{"compound": "monoclinic Na2ZrSnS4 (10-1) surface", "space_group": "P2/c, No. 13", "method": "r2SCAN+rVV10", "surface energy [J/m²]": 0.45}
{"compound": "CoCr3Cl12", "space_group": "C2/m", "method": "r2SCAN+U+rVV10", "exfoliation energy [meV/Å²]": 13.1}
{"compound": "triclinic Nb2TeSe3I4", "space_group": "P-1, No. 2", "method": "r2SCAN+rVV10", "formation energy [eV per atom]": -0.62}
{"compound": "tetragonal VMnP", "space_group": "P4/nmm, No. 129", "method": "r2SCAN+rVV10", "volume [Å³ per atom]": 12.1}